First-principles data

compound, symmetry, case, theory, work function [eV]
U4Tc7Ge6, Im-3m, "(100) facet, Ge-terminated, with Tc5Ge4 beneath", r²SCAN, 4.71
Pt3Ge2, Cmcm, "(010) surface, ending in 2 Pt over Ge", r²SCAN, 4.95
La5Co2, C2/c, "(100) facet, La-terminated, with Co beneath", r²SCAN, 2.56
beta-TiFeH, Pmma, "(101) facet, H-terminated, with Fe beneath", r²SCAN, 4.09
MgZr2, R-3m, "(0001) surface, ending in Mg over Zr", r²SCAN, 4.15
Nb9Ni4Ge, I4/mcm, "(101) facet, terminated by half a layer of Nb, with half a layer of Ni, 2 Nb, Ni, Nb, Nb, NbGe, Nb, Nb, Ni, 2 Nb, 2 Ni, 2 Nb and Ni beneath", r²SCAN, 4.03
Hf3Pd4P3, Pnma, "(100) surface, ending in HfP over Hf", r²SCAN, 3.91
BaMg12, I4/mmm, "(101) facet, BaMg4-terminated, with Mg beneath", r²SCAN, 3.20
Ta2As, Pnnm, "(010) facet, Ta-terminated, with TaAs beneath", r²SCAN, 4.50
AlSiP3, Pnma, "(010) facet, terminated by half a layer of P, with Al beneath", r²SCAN, 5.07
Y2RhGa3, Cm, "(001) surface, ending in YRh over Ga", r²SCAN, 2.99
Dy2Pd2In, P4/mbm, "(110) facet, Dy-terminated, with 2 In beneath", r²SCAN, 3.46